Calculated properties

Calculations on the (0001) surface of ZnSnSbAs (R3m) with r²SCAN+rVV10 yield a surface energy σ of 0.5 J/m^2. Calculations on Bi1 Cu1 F1 O2 (P4mm, tetragonal) with DFT-r2SCAN yield a bulk modulus B of 85 GPa. With r²SCAN+U, we obtain for Co1 F6 Nb1 (P$\bar{1}$, triclinic) an average volume per atom of 13 Å³/atom. Calculations on Fe4 Ir7 Mo1 (R3m, rhombohedral) with DFT-r2SCAN yield an average volume per atom of 14 Å³/atom. With DFT-r2SCAN, we obtain for Cu1 F2 Mg1 O1 (P1, triclinic) a maximum atomic magnetic moment μ$_{max}$ of 0.61 μ_B, a saturation magnetic polarisation J$_s$ of 0.00 T and an energy of the lowest non-ferromagnetic order relative to the ferromagnetic state of -47 meV per magnetic atom. Calculations on Mo1 Nb1 Ti2 (Imm2, orthorhombic) with anisotropic Eliashberg theory in r²SCAN yield a superconducting transition temperature from anisotropic Eliashberg theory with the r2SCAN functional of 13.3 K. Experiment gives Ti0.50Nb0.25Mo0.25 (alloy, Im-3m) a superconducting temperature of 4.3 K (annealed 1100 C, quenched, cold drawn 99.9%; nominal composition). With DFT-HSE06, we obtain for Al4 O8 Ti1 (R$\bar{3}$m, rhombohedral) an average volume per atom of 10 Å³/atom. Calculations on Co1 F1 O1 (P2$_1$/m, monoclinic) with r²SCAN+U+rVV10 yield a shear modulus of 43 GPa and an E-modulus of 106 GPa.